amorphous In-Ga-Zn oxide (In:Ga:Zn = 1:3:2), Ga atom (bonded to 4 O; 3.61 Å from the defect) at an O vacancy (charge 0; the missing O was bonded to 1 In, 1 Ga and 2 Zn; nearest metals In at 1.5 Å, Zn at 1.8 Å, Ga at 2.0 Å, Zn at 2.5 Å and Ga at 3.6 Å); HSE06 on r²SCAN geometries (remark: such values missed their lab check; a learned potential made the glass); ⁷¹Ga quadrupolar coupling constant C_Q -15.8 MHz
Pd_2/Si(100)-p(2×2), clean, asymmetric dimers, putative global minimum, unreacted with the surface; HSE06+D3(BJ)//r²SCAN+rVV10 (remark: the same calculation in r2SCAN+rVV10 missed its lab check; an atom lies within the surface; the intact adatom is only metastable); per-atom dissociation energy of the supported cluster into isolated adatoms -0.05 eV; E_detach (one atom to an isolated adatom) -0.11 eV
gaseous LaCp2Br, name: bromobis(cyclopentadienyl)lanthanum; G0W0@ωB97X-D3(BJ)//ωB97X-D3(BJ) (remark: not checked against measurements); ionization energy of occupied level 13, counted from the highest, degenerate levels grouped 22.1 eV; ionization energy of occupied level 14, counted from the highest, degenerate levels grouped 22.5 eV; ionization energy of occupied level 15, counted from the highest, degenerate levels grouped 24.5 eV; ionization energy of occupied level 16, counted from the highest, degenerate levels grouped 25.5 eV; ionization energy of occupied level 17, counted from the highest, degenerate levels grouped 27.4 eV
clean monoclinic ZrO2(-111) slab, I atom (in I3Ti; bonded to Ti, and to 2 Zr of the surface) of reacted TiI4 (split into I3Ti (on O and Zr) and I (on Zr)), adsorption density 0.75 nm⁻²; r²SCAN ΔSCF on r²SCAN+rVV10 geometries (remark: not checked against measurements; other products may be lower); core-level I 3d5/2 binding-energy shift (relative to I bonded to Ti in gaseous titanium tetraiodide) -1.62 eV; initial-state part of the I 3d5/2 shift (relative to I bonded to Ti in gaseous titanium tetraiodide) -0.55 eV; final-state (screening) part of the I 3d5/2 shift (relative to I bonded to Ti in gaseous titanium tetraiodide) -1.07 eV
amorphous SiO2 on amorphous InGaZnO4 (model 2), O atom (bonded to 1 Ga at 1.97 Å, 2 Zn at 1.99 to 2.04 Å and 1 In at 2.36 Å; 2.9 Å from the defect's centre; 3.3 Å into the amorphous InGaZnO4 from the interface) at Cu on Ga's site with added H (charge -1; 3.7 Å into the amorphous InGaZnO4 from the interface) in a stack; PBEsol ΔSCF on HSE06 geometries (remark: atoms' shifts narrowly missed their lab check; one small model of the interface; includes a wider rearrangement of the stack; a lower structure may be missing); O 1s chemical shift from the average binding energy in the bulk-like region of the amorphous InGaZnO4 in the absence of the defect -0.13 eV; O 1s initial-state shift with respect to the average binding energy in the interior of the amorphous InGaZnO4 without the defect -0.01 eV; ΔBE(O 1s), final-state component, w.r.t. avg. BE inside defect-free a-InGaZnO4 -0.12 eV
the reaction CH3CH(CH3)OH* → CH3CH(CH2)OH* + H* on Ru(0001) precovered with 1.3 dmpd per nm², 1.59 nm² cell, dmpd: 2,4-dimethylpentadienyl; optB88-vdW//rev-vdW-DF2 (remark: the same calculation in rev-vdW-DF2 missed its lab check on clean surfaces' barriers; the clean surface's cell may differ in width); ΔE_TS relative to the clean surface (gas-phase reference for both) 0.21 eV
a 5-atom Pd cluster on hydroxylated monoclinic HfO2(-111), with 2.3 terminal OH and 2.3 bridging OH per nm², lowest form found, unreacted with the surface; PBEsol (remark: the same calculation in r2SCAN+rVV10 missed its lab check; a cluster reacted with the surface in this method); per-atom dissociation energy of the supported cluster into isolated adatoms 0.18 eV; formation energy per atom relative to the bulk metal 1.59 eV; E_bind per atom, free-atom reference (positive = stable) 2.86 eV; reaction energy for dissociation into adsorbed fragments of 3 and 2 atoms 1.90 eV
HfZrO4 (hafnium zirconate) in Pc, No. 7, oxygen interstitial complexed with a silicon-on-hafnium substitution (O_i–Si_Hf), polar orthorhombic phase, Hf and Zr in alternate (001) planes, charge +1, spin 1/2, about C1 symmetry, nucleus: O with 1 Si at 1.88 Å, 1 Hf at 2.09 Å and 1 Zr at 2.19 Å, 2.43 Å from the atom with the most spin; DD-PBE0 on HSE06 geometries (remark: this charge is never the stable one); isotropic hyperfine parameter a for ¹⁷O -1.85 MHz; anisotropic ¹⁷O hyperfine coupling constant b (A∥ = a + 2b) -5.38 MHz; oxygen-17 quadrupole coupling constant (QCC) -3.44 MHz; ∫(ρ↑ − ρ↓) dV over the atom's Voronoi cell 0.029 electrons
amorphous In-Ga-Zn oxide (In:Ga:Zn = 4:1:1), O atom (bonded to 4 In; 3.27 Å from the defect) at interstitial H (charge -1; as H on metal; nearest metals In at 1.8 Å, In at 2.1 Å, Zn at 3.0 Å, In at 3.1 Å and In at 3.4 Å); r2SCAN (remark: such values missed their lab check; a learned potential made the glass; usually not the lowest form at this charge); ¹⁷O QCC (C_Q) 2.40 MHz; EFG asymmetry parameter η 0.78
aqueous [Sn(H2PO4)2(H2O)], distorted trigonal pyramidal, singlet, ligand bound by 2 phosphoryl O, protonated at phosphoryl O ×4; ligand, in any protonation state: phosphate; ωB97M-V/SMD//B3LYP-D4 with no outer waters; highest occupied orbital eigenvalue ε_H -10.442 eV; lowest unoccupied MO energy (orbital may be spatially diffuse) 0.500 eV; ΔE_solv (continuum model) -138.5 kJ mol⁻¹; electric dipole moment (μ) 13.95 D
rock salt Zn0.67Mg0.33O with Se on 2.08% of the anion sites, fully relaxed, single Zn32Mg16O47Se SQS; PBEsol (remark: the same calculation in r2SCAN+rVV10 missed its lab check); energy above the wurtzite phase 104.1 meV per formula unit
amorphous In-Ga oxide (In:Ga = 2:1), In atom (with a share of the trapped electrons; neighbours O at 2.17, 2.20, 2.23 and 2.44 Å; nearest metal In at 2.83 Å; 1.68 Å from the defect) at an O vacancy (charge 0; the missing O was bonded to 2 In and 1 Ga; nearest metals In at 1.7 Å, In at 1.9 Å, Ga at 2.0 Å, In at 3.6 Å and In at 3.8 Å); r2SCAN (remark: a learned potential made the glass); increase in s-electron count within the atomic sphere relative to the same atom without the defect 0.14
amorphous InGaZnO_x (In/Ga/Zn molar ratio 10/1/1), O atom (bonded to 2 In and 1 Ga; 2.87 Å from the defect) at interstitial H (charge -1; as H on metal; nearest metals In at 1.9 Å, In at 2.2 Å, Ga at 2.9 Å, Zn at 2.9 Å and In at 3.1 Å); r2SCAN (remark: such values missed their lab check; a learned potential made the glass; usually not the lowest form at this charge); ¹⁷O QCC (C_Q) 5.34 MHz; EFG asymmetry parameter η 0.34
SiIOCH(CH3)2(a) → CH3CH(CH3)O(a) + SiI(a), Ti5Si3(0001), Si/Ti termination; r²SCAN+rVV10//rev-vdW-DF2 (remark: not checked against measurements; run without spin, with rev-vdW-DF2's change with spin added; the program warned about an electronic state); reaction energy with each species adsorbed separately -0.77 eV
amorphous indium zinc oxide with an atomic In:Zn ratio of 5:1, In atom (with a share of the trapped electrons; neighbours O at 2.07, 2.15, 2.23 and 2.28 Å; nearest metal In at 2.83 Å; 3.31 Å from the defect) at interstitial H (charge -1; as a hydroxyl; nearest metals In at 2.6 Å, In at 3.0 Å, In at 3.0 Å, In at 3.3 Å and In at 3.3 Å); r²SCAN ΔSCF (remark: not checked against measurements; a learned potential made the glass; the structure isn't a minimum in HSE06; it may ionize in a larger cell; metals trap two of the electrons, and in HSE06 such forms are almost never as stable as charge +1; includes a lasting rearrangement of the glass; without the cell's charged background, about 0.2 eV higher per unit of positive charge); ΔE_B(In 3d) with respect to the pristine-film In average -0.21 eV
alpha-cristobalite SiO2 (101) surface carrying 4.9 × 10¹⁴ single silanols/cm², band of the O-H stretch of hydrogen-bonded OH bonded to Si (one mode per cell) at the reacting site after the step O-SiMe3* + MgCp2 → O-Mg(C5H5)* + Si(C5H5)Me3 (earlier: SiMe3(NMe2) binds at O-H and loses NMe2 as HNMe2), slab model with a cell area of 1.6 nm²; PBEsol (remark: not checked against measurements; the product may have lower forms); out-of-plane IR intensity per cell 4.2 km/mol